amorphous HfO2 with 6.7 OH per nm², methanethiol adsorbed, 1.19 nm² cell
functional: r²SCAN+rVV10
remark: one patch of a glass that a learned potential made
shortest distance from the molecule's S to the surface's Hf: 2.96 Å
net Bader charge of the adsorbed molecule: 0.03 e